Computed values

Q: What does r2SCAN+U give for Li₄Fe₃Cr₃Sb₂O₁₆ (#8)?
A: The shear modulus G is 82 GPa and the Young's modulus (Y) is 210 GPa.

Q: What does HSE06, as a correction to r2SCAN+rVV10 give for the (100) face of CsLaZnTe₃ (#63) (atoms: as cut)?
A: The ionisation potential at the HSE06 level is 4.74 eV and the E_vac − EC (HSE06) is 2.62 eV.